DFT results

Q: What does ωB97M-V//r2SCAN+rVV10 give for the reaction O-H* + Hf(NEtMe)4 → O-Hf(NEtMe)3* + HNEtMe (Hf(NEtMe)4 = tetrakis(ethylmethylamido)hafnium) on dimerized Si(100)-(2×1) slab bearing one OH per dimer along one side of the row and one H per dimer along the other (simulation cell cross-section 1.18 nm²) (remark: not checked against measurements)?
A: The reaction energy with the products still adsorbed, referenced to the separated reactants is -2.73 eV, the ΔE_rxn (separated reactants → separated products) is -1.71 eV and the E_des of the gaseous product is 1.02 eV.